{"formula": "In2Cu2TeS3", "sg": "C2, no. 5", "xc": "optB88-vdW", "remark": "doubtful: it includes the strain energy of another functional's geometry", "energy of mixing from CuInS2 and CuInTe2 in the I-42d structure [meV/atom]": 24.16}